When Rh2PbAs (space group Pmc21) is calculated with DFT (r2SCAN), the density of states within about 0.2 eV of the Fermi level is 0.296 states/eV per atom.

We ran MS-B86bl on L12 Pt3Ge (space group #221) and found that its density of states within about 0.2 eV of the Fermi level is 0.376 states/eV per atom and its mean Fermi velocity is 3.421 10⁵ m/s.

We ran DFT-PBEsol on monoclinic Al4CuRu (space group #12) (uniaxial strain ∥ [100]: +3%, transverse dimensions constant) and found that its density of states within about 0.2 eV of the Fermi level is 0.241 states/eV per atom, its energy relative to the unstrained cell is 9.186 meV/atom and its uniaxial stress, positive in tension is 6.795 GPa.

We ran HSE12s on orthorhombic In2NiIr2Hf3Mg (space group #38) and found that its density of states within about 0.2 eV of the Fermi level is 0.399 states/eV per atom.

When orthorhombic NiCr3 (space group #65) is calculated with rev-vdW-DF2, the density of states within about 0.2 eV of the Fermi level is 0.996 states/eV per atom and the mean Fermi velocity is 3.170 10⁵ m/s.

When tetragonal VZn2Se4 (space group #82) ((001) in-plane biaxial strain of +2.4%) is calculated with DFT-PBEsol, the density of states within about 0.2 eV of the Fermi level is 0.373 states/eV per atom, the spin polarisation near the Fermi level is 99.38 %, the largest spin moment on one atom is 1.073 μB, the energy relative to the unstrained cell is 3.557 meV/atom and the mean in-plane stress, positive in tension is 1.099 GPa.

We ran DFT-PBEsol on trigonal Ir2PtCoSi5 (space group #156) and found that its density of states within about 0.2 eV of the Fermi level is 0.437 states/eV per atom.

We ran hybrid DFT (HSE06) on cubic TaTiBa2O6 (space group #225) and found that its density of states within about 0.2 eV of the Fermi level is 0.169 states/eV per atom.

When hexagonal Pb2Al3MnY3 (space group #189) is calculated with DFT (r2SCAN), the density of states within about 0.2 eV of the Fermi level is 0.524 states/eV per atom, the spin polarisation near the Fermi level is -19.83 % and the largest spin moment on one atom is 3.337 μB.

When tetragonal Cr3V2 (space group #139) ((001) in-plane biaxial strain of -3%) is calculated with DFT-PBEsol, the density of states within about 0.2 eV of the Fermi level is 0.619 states/eV per atom, the energy relative to the unstrained cell is 36.19 meV/atom and the mean in-plane stress, positive in tension is -16.64 GPa.

We ran DFT-PBEsol on orthorhombic CoHf5 (space group #65) and found that its density of states within about 0.2 eV of the Fermi level is 1.117 states/eV per atom.

We ran rVV10 on 6R-TaSe2 (uniaxial strain ∥ [11-20]: +1%, transverse dimensions constant) and found that its density of states within about 0.2 eV of the Fermi level is 0.673 states/eV per atom, its energy relative to the unstrained cell is 0.948 meV/atom and its uniaxial stress, positive in tension is 1.348 GPa.

We ran DFT-PBEsol on CuAl2-type Mo2B (+0.5% [001] uniaxial strain) and found that its density of states within about 0.2 eV of the Fermi level is 0.686 states/eV per atom, its energy relative to the unstrained cell is 0.327 meV/atom and its uniaxial stress, positive in tension is 1.800 GPa.

When hexagonal InSH (space group #187) is calculated with WC, the density of states within about 0.2 eV of the Fermi level is 0.310 states/eV per atom and the mean Fermi velocity is 5.349 10⁵ m/s.

When Cu3AsTe4 (space group I-42m) is calculated with DFT-PBEsol, the density of states within about 0.2 eV of the Fermi level is 0.373 states/eV per atom.

We ran DFT (r2SCAN) on Ti3Ta2NbGe4 (space group Amm2) (+2% biaxial strain in the (001) plane, other dimensions held) and found that its density of states within about 0.2 eV of the Fermi level is 0.355 states/eV per atom, its energy relative to the unstrained cell is 14.41 meV/atom and its mean in-plane stress, positive in tension is 7.048 GPa.